Calculated properties

gaseous Nb(NtBu)H3⁺, doublet, rearranged, cation of: (tert-butylimido)trihydridoniobium / ωB97X-D3(BJ) / Hirshfeld partial charge on niobium: 0.89 e / net Hirshfeld spin population at the Nb site: 0.93
EtOH adsorbed on 4H-SiC(0001), with one H on each top Si atom, molecular adsorption, coverage 1.02 nm⁻² / r²SCAN+rVV10 (remark: not checked against measurements) / adsorption energy E_ads (negative = exothermic): -0.22 eV
bare Ru(0001), F atom (in F5Mo; bonded to Mo) of the adsorbed product of the step MoF6 → MoF5* + F*, coverage 0.99 per nm² / r²SCAN ΔSCF on r²SCAN+rVV10 geometries (remark: not checked against measurements; the product may have lower forms) / F 1s BE shift (after adding the work function of the surface without adsorbates, reference: F attached to Mo in MoF6 vapor): -4.23 eV / initial-state contribution to the fluorine 1s chemical shift from fluorine bonded to molybdenum in MoF6 vapour, corrected by adding the adsorbate-free substrate's work function: -1.67 eV / final-state relaxation contribution to the F 1s chemical shift from fluorine bonded to molybdenum in the free MoF6 molecule, vacuum-referenced by adding the adsorbate-free surface's work function: -2.56 eV
bare TiN(100), C atom (bonded to 3 H and Si; one of 3 alike) of intact adsorbed SiMe3(NMe2), coverage 0.86 per nm² / r²SCAN ΔSCF on r²SCAN+rVV10 geometries (remark: not checked against measurements) / initial-state contribution to the C 1s core-level shift relative to C bonded to 3 H and Si in gas-phase SiMe3(NMe2), with the work function of the adsorbate-free surface added: 0.88 eV
methylated amorphous SiO2 with 2.8 × 10¹⁴ Si-CH3/cm² and 1.4 × 10¹⁴ OH/cm² (SiOCH model), (dimethylamino)dimethyl(3,3,3-trifluoropropyl)silane adsorbed, 1.45 nm² of surface per supercell / transition-state theory on ωB97M-V//r²SCAN+rVV10 (remark: not checked against measurements; one patch of a glass that a learned potential made; the slab may have a lower form) / Arrhenius activation energy Ea,des for desorption of the intact molecule, T = 250 °C: 0.82 eV / log10(k_des/s⁻¹) for molecular desorption at 150 °C: 9.1 / log10(k_des/s⁻¹) for molecular desorption at 250 °C: 11.0 / log10(k_des/s⁻¹) for molecular desorption at 350 °C: 12.2 / log10(k_des/s⁻¹) for molecular desorption at 450 °C: 13.1
wurtzite GaN with 8.33% of the anions replaced by As, Ga48N44As4 periodic cell, no epitaxial constraint, relaxed lattice / DFT-LDA (remark: not checked against measurements) / static dielectric constant perpendicular to c at fixed strain: 10.74 / static dielectric constant along c at fixed strain: 12.48
SiCl2F2 on Si-terminated Mo5Si3(110) / optB88-vdW//rev-vdW-DF2 (remark: the same calculation in rev-vdW-DF2 missed its lab check on binding energies) / Gibbs free energy change on adsorption (harmonic) at 200 °C and 10 Pa: 0.76 eV / Gibbs free energy change on adsorption (harmonic) at 300 °C and 10 Pa: 1.00 eV / Gibbs free energy change on adsorption (harmonic) at 400 °C and 10 Pa: 1.23 eV
substrate-free HfO2 film 8 cation layers thick, cut parallel to the (100) plane of the tetragonal P42/nmc crystal, Miller indices referred to a 3.6 × 3.6 × 5.2 Å cell, under +1.5% biaxial strain, clean surfaces / r²SCAN on r²SCAN+rVV10 geometries (remark: not checked against measurements) / energy of the corresponding bulk at the same strain with respect to unstrained monoclinic (P21/c) bulk: 154.8 meV per cation
reaction AlH3(N(CH3)3)* → AlH3* + N(CH3)3* on Al-terminated θ-CuAl2(001) precovered with 15.7 Al per nm², slab area 1.46 × 10⁻¹⁴ cm² per cell / harmonic transition-state theory on optB88-vdW//rev-vdW-DF2 (remark: the same calculation in rev-vdW-DF2 missed its lab check on clean surfaces' barriers; the barrier may be too high, as the path starts above the reactants' lowest state; only an estimate, as no saddle converged; may be too fast, as any rise to the separated fragments isn't counted) / 200 °C forward rate constant, log10(k/s⁻¹): 4.4 / 300 °C forward rate constant, log10(k/s⁻¹): 5.9 / 400 °C forward rate constant, log10(k/s⁻¹): 7.0 / log₁₀ of the surface reaction probability per collision from the gas phase at 300 °C: -1.7
the gas-phase dissociation CuCl(CO)⁺ → Cu(CO) + Cl⁺ / ωB97M-V//ωB97X-D3(BJ) (remark: not checked against measurements) / fragmentation energy at 0 K: 8.04 eV
BCl3 adsorbed on Si(100)-(2×1) with one NH2 and one H per dimer, all NH2 on the same side of the row, molecular adsorption, coverage 0.85 nm⁻² / r²SCAN+rVV10 / total Bader charge summed over the adsorbate atoms, net of nuclear charge: -0.08 e / vacuum level shift upon adsorption: 0.55 eV
surface step CH2CCHC(CH2)O* + O* → CH2C(O)CHCCH* + OH* on the (110) face of molybdenum / harmonic transition-state theory on rev-vdW-DF2 (remark: this method missed its lab check on barriers) / log10 kb (s⁻¹ per site, unit coverages) at 300 °C: 6.7
gas-phase reaction Se(NHMe)2 → SeH(NHMe) + HN=CH2 / transition-state theory on ωB97M(2)//PBE0-D3(BJ) (remark: not checked against measurements) / decadic logarithm of k∞ in s⁻¹ at a temperature of 200 °C: -10.6 / decadic logarithm of k∞ in s⁻¹ at a temperature of 300 °C: -6.3 / decadic logarithm of k∞ in s⁻¹ at a temperature of 400 °C: -3.4
low-density a-InGaZnO4 (ρ = 5.24 g/cm³), O atom (bonded to 3 In and 1 Zn; 2.71 Å from the defect) at an O vacancy holding one H (charge -1; as H on metal; the missing O was bonded to 2 In and 2 Zn; nearest metals In at 1.5 Å, In at 2.1 Å, Zn at 2.5 Å, Zn at 2.6 Å and Ga at 3.9 Å) / r²SCAN (remark: not checked against measurements; a learned potential made the glass; metals trap two of the electrons, and in HSE06 such forms are almost never as stable as charge +1; without the cell's charged background, about 0.2 eV higher per unit of positive charge; with the core hole its sign may differ) / O 1s binding energy shift without final-state effects, relative to the O average in the defect-free film: 0.52 eV / O 1s binding energy shift without final-state effects, relative to the same atom in the absence of the defect: 0.00 eV
protolytic ligand substitution of NbCl5(g) with CH3CH(CH3)OH(g) that produces Nb(CH3CH(CH3)O)Cl4(g) and releases HCl(g) / PW6B95-D3(BJ)//ωB97X-D3(BJ) (remark: the same calculation in ωB97M-V missed its lab check on activation energies) / enthalpy barrier at 298 K with respect to the free reactants on the singlet potential energy surface: -10.0 kJ mol⁻¹
cubic C (space group Fd-3m, #227), complex formed by a carbon vacancy and a hydrogen interstitial (v_C–H_i), charge state 0, total spin 3/2, approximate point group C3v / HSE (remark: a state with opposed spins is lower; not HSE06's ground state) / net unpaired spin on all carbon atoms combined: 2.81 electrons / net unpaired spin on all hydrogen atoms combined: 0.19 electrons
Sc-doped wurtzite AlN with Sc on 27.1% of cation sites, (0001) film, +1% biaxial strain, one Al35Sc13N48 SQS, single-domain / GGA-PBEsol (remark: not checked against measurements) / e33: 2.75 C m⁻² / e31: -0.73 C m⁻² / e15: -0.21 C m⁻² / e31,f: -2.58 C m⁻²
dissociation step *CH3CH(CH2)NC(CH3)NC(CH2)CH3 → *CH3C(CH2)NC(CH3)N + *CH3CHCH2 on the (111) facet of Cu / harmonic transition-state theory on rev-vdW-DF2 (remark: this method missed its lab check on barriers) / 200 °C forward rate constant, log10(k/s⁻¹): 1.3 / 300 °C forward rate constant, log10(k/s⁻¹): 3.5 / 400 °C forward rate constant, log10(k/s⁻¹): 5.0 / log10 kb (s⁻¹ per site, unit coverages) at 300 °C: 4.6
[MnO3(OH)] dissolved in water, tetrahedral, S = 0 / ωB97M-V/SMD//B3LYP-D4 with no outer waters / HOMO level: -11.820 eV / lowest unoccupied MO energy (orbital may be spatially diffuse): -2.801 eV / solvation energy ΔE_solv in implicit solvent: -30.7 kJ mol⁻¹ / molecular electric dipole moment: 2.71 D
gas-phase dissociative ionization e⁻ + BH2(OSiMe3) → BH(OSiMe3) + H⁺ + 2 e⁻ / ωB97M-V//ωB97X-D3(BJ) (remark: not checked against measurements) / thermochemical threshold at 0 K: 17.83 eV
AlN, nitrogen antisite on the aluminum site (NAl), charge +1, spin 1/2, about Cs symmetry, nucleus: Al with 4 N at 1.86 to 2.09 Å, 3.09 Å from the atom with the most spin, mean of 2 alike / r²SCAN on HSE06 geometries (remark: the isotropic part lacks core polarization) / ²⁷Al isotropic hyperfine coupling constant: 3.48 MHz / axial part b of the aluminum-27 hyperfine interaction (A∥ = A_iso + 2b): 0.95 MHz
the gas-phase dissociative electron attachment e⁻ + SnH2(CO) → SnH(CO)⁻ + H / r²SCAN-D4//ωB97X-D3(BJ) (remark: not checked against measurements) / thermochemical threshold at 0 K: 1.08 eV
α-Al2O3, phosphorus-on-oxygen substitution (PO), 1E20 defects/cm3 of charge +5, P shifted off its lattice site (interstitial-like, adjacent vacancy), phonon scattering by carriers not included / r²SCAN + T-matrix and Boltzmann transport (remark: this method missed its lab check on dopants that give free carriers; the defect's scattering is probably a little low) / average phonon-defect scattering rate at 2 THz: 4.8 ns⁻¹ / average phonon-defect scattering rate at 3 THz: 35 ns⁻¹ / average phonon-defect scattering rate at 4 THz: 350 ns⁻¹ / average phonon-defect scattering rate at 6 THz: 370 ns⁻¹ / average phonon-defect scattering rate at 8 THz: 330 ns⁻¹ / average phonon-defect scattering rate at 12 THz: 310 ns⁻¹
β-Si3N4 (space group P63/m), vacancy of N next to interstitial H, charge -1, spin 1/2, on the N site with 3 Si at a mean 1.74 Å, about C1 symmetry, nucleus: Si with 4 N at 1.73 to 1.74 Å, 3.08 Å from the atom with the most spin / PBEsol on HSE06 geometries (remark: this charge is never the stable one; the isotropic part lacks core polarization) / ²⁹Si Fermi contact term: -52.8 MHz / ²⁹Si anisotropic hyperfine parameter b (with A∥ = a + 2b): -2.85 MHz
gaseous Ge(SH)2⁺, doublet, cation of: bis(sulfanyl)germanium / ωB97X-D3(BJ) / Hirshfeld partial charge on germanium: 0.57 e / stockholder (Hirshfeld) charge on each SH fragment: 0.21 e / net Hirshfeld spin population at the Ge site: 0.59 / Hirshfeld spin population on each sulfanyl ligand: 0.21
amorphous indium gallium zinc oxide with an atomic ratio of In:Ga:Zn = 2:2:1, In atom (neighbours O at 2.13, 2.13, 2.14 and 2.22 Å; H at 1.75 Å; nearest metal In at 3.31 Å; 1.75 Å from the defect) at interstitial H (charge -1; as H on metal; nearest metals In at 1.8 Å, Ga at 2.7 Å, In at 2.9 Å, Ga at 3.3 Å and Ga at 3.7 Å) / r²SCAN (remark: not checked against measurements; a learned potential made the glass; usually not the lowest form at this charge; includes a lasting rearrangement of the glass; without the cell's charged background, about 0.2 eV higher per unit of positive charge; with the core hole its sign may differ) / In 1s binding energy shift without final-state effects, relative to the In average in the defect-free film: -0.48 eV / In 1s binding energy shift without final-state effects, relative to the same atom in the absence of the defect: -0.07 eV
cubic Al (space group Fm-3m, #225), free-standing 0.69 nm thick (111) film, slab of 3 atomic layers, ordered H adlayer (7.3 atoms/nm²) on the top surface / r²SCAN (remark: this method missed its lab check on elements' work functions; the adsorbed layer is unstable against desorbing as molecules) / mean work function φ (upper and lower surfaces): 3.82 eV
monoclinic P21/c Hf0.5Zr0.5O2 doped with 6.25% Ti on the cation sites, epitaxially strained to the (001) plane of the polar phase at 0% biaxial strain, in its own lowest-energy orientation, single Hf15Zr15Ti2O64 SQS / GGA-PBEsol (remark: not checked against measurements) / short lattice constant of the pseudocubic cell: 5.014 Å / median of the three pseudocubic lattice parameters: 5.234 Å / longest pseudocubic axis: 5.253 Å
hydrogenated amorphous SiCN with 21 atomic percent hydrogen (simulated as Si46N32C26H28), reaction Si-N + H2O → Si-OH + H-N of one molecule with one Si-N bond, for the bond with the lowest-lying transition state identified / PBE0-D3(BJ) on r²SCAN+rVV10 geometries (remark: barely checked against measurements; the glass is a bond-switching model; this glass's gap and easiest reactions may be those of defects; probably about 0.2 eV too low, to judge by coupled cluster on molecules) / activation energy relative to the molecule's lowest-energy state next to the bond: 0.44 eV
NbCl5 on Si-terminated NbSi2(10-12) / RPBE//rev-vdW-DF2 (remark: the same calculation in rev-vdW-DF2 missed its lab check on binding energies) / Gibbs free energy change on adsorption (harmonic) at 200 °C and 10 Pa: 0.61 eV / Gibbs free energy change on adsorption (harmonic) at 300 °C and 10 Pa: 0.90 eV / Gibbs free energy change on adsorption (harmonic) at 400 °C and 10 Pa: 1.18 eV
Ce-doped polar orthorhombic ZrO2 (Pca2₁) with Ce on 6.25% of cation sites, film orientation (111), biaxial strain +2%, one Zr30Ce2O64 SQS, switching path: uniform, via Pbcm, oxygen through the cation planes / r²SCAN+rVV10 (remark: this method missed its lab check; real films switch at far lower fields) / intrinsic Ec from the steepest slope of the path (forward): 13.9 MV/cm / intrinsic Ec from the steepest slope of the path (backward): 14.2 MV/cm
wurtzite AlN doped with In (25% of all cation sites), with the dopants filling adjacent c-planes in sequence, Al36In12N48 periodic cell, no epitaxial constraint, relaxed lattice / GGA-PBEsol (remark: the same calculation in r2SCAN+rVV10 missed its lab check) / kt²: 4.4 %